Computed values

Crystal  Case  Theory  Remark  Result
bare Co(0001)  surface Co atom (bonded to 9 Co, and to C and Co of the adsorbate; level with the adsorbate-free surface's top heavy atom; one of 2 alike) beside intact adsorbed CoCp(CO)2, coverage 1.19 per nm²  RPBE ΔSCF on r²SCAN+rVV10 geometries  its lab check passed, but had no case like this; about the mean of a spin-split line  cobalt 2p3/2 core-electron binding energy shift (ΔCEBE) from the same level in the substrate -0.05 eV
bare alpha-Al2O3 (0001)  Co atom (in C11H10Co2O5; bonded to 5 C and Co, and to Al of the surface) of the adsorbed product of the step CCTBA → CO* + C11H10Co2O5* (CCTBA dissociates at its Co-C bond), adsorption density 0.73 nm⁻²  r²SCAN ΔSCF on r²SCAN+rVV10 geometries  not checked against measurements; the product may have lower forms; less sure for a transition metal in a compound  core-level Co 2p3/2 binding-energy shift (relative to Co bonded to 5 C and Co in gaseous CCTBA) -1.01 eV; initial-state part of the Co 2p3/2 shift (relative to Co bonded to 5 C and Co in gaseous CCTBA) -0.14 eV; final-state (screening) part of the Co 2p3/2 shift (relative to Co bonded to 5 C and Co in gaseous CCTBA) -0.87 eV